Simulation summary

fluorite-type CoSi2 (Fm-3m) / time-dependent r2SCAN / main EELS peak energy (TDDFT) 20.8 eV